Measurements on UB4 (P4/mbm) find a formation enthalpy of -245.7 kJ/mol, or -0.5093 eV/atom (298 K). Within r²SCAN+rVV10, uranium tetraboride (P4/mbm) is found to have a formation energy of -0.55 eV per atom.
In experiments on CaTaO2N (perovskite, Pnma), the band gap is 2.4 eV. CaTaO2N (Pmc21) (on the r2SCAN structure) was studied in G0W0@HSE06, where its calculated band gap equals 3.16 eV.
Measurements on OsS2 (Pa-3) find an optical gap of 2.0 eV (298 K). Within hybrid DFT (HSE06), erlichmanite (osmium disulfide) (structure from r2SCAN relaxation) is found to have a calculated band gap of 0.77 eV.
In experiments on AgAlS2 (I-42d), the band gap is 3.13 eV (chalcopyrite). Within G0W0 and the Wannier-Mott model, for the lowest exciton, which may be dark or indirect, chalcopyrite silver aluminum disulfide (structure from r2SCAN relaxation) (remark: with the binding by the Wannier–Mott model) is found to have a calculated optical gap of 3.35 eV.